Task: estimate the PBEsol result for tetragonal Ru₂Ge₃ (at 12 GPa).
Answer: lowest optical phonon frequency at Γ (imaginary shown as negative) 10.27 cm-1

Q: What does GFN1-xTB (tight binding) give for Si₅C (space group P-6m2) (-3% uniaxial strain along [1-100])?
A: The V/N is 18 Å3/atom.